Pd$_{3}$Cu$_{2}$In (Cmmm, orthorhombic) by r2SCAN meta-GGA → calculated band gap 0.00 eV
Sn(SH)I (C2/m, monoclinic) by r²SCAN+rVV10 → mean Bader effective charge Q$_{B}$ of Sn 1.04 e, mean Bader effective charge Q$_{B}$ of H 0.01 e, mean Bader effective charge Q$_{B}$ of S -0.52 e, mean Bader effective charge Q$_{B}$ of I -0.53 e